DFT results

[GGA-PBEsol] Mg2CdS3 (No. 43): calculated smallest valence-to-conduction band gap at the same k-point = 2.433 eV